r2SCAN gives Ga$_{2}$WHf$_{2}$ [P4/mbm] a formation energy of -0.40 eV/atom. r2SCAN gives Rh$_{2}$MgSc$_{4}$ [R$\bar{3}$m] an avg. Im ε$_{inter}$ for λ from 800 to 2500 nm of 26. r²SCAN+rVV10 gives La$_{4}$SBr$_{5}$ [C2/m] a bare intraband plasma frequency ħω_p of 1.72 eV, a lowest principal unscreened plasma frequency of 0.42 eV, a lowest plasmon frequency of 10.09 eV, a negative of the ratio of the real to the imaginary part of the permittivity at 633 nm of 0.19, an α$_{s}$ (opaque sample) of 60 % and a VLT (10 nm film) of 64 %. r²SCAN+rVV10 predicts that Sr$_{6}$S$_{5}$ [C2/m] has a bandgap pressure coefficient α$_{P}$ of -35.3 meV/GPa, a theoretical band gap volume deformation potential of 1.58 eV, a theoretical a$_{V}$ (lowest direct gap) of 1.72 eV and an inverse volume compressibility of 44.9 GPa.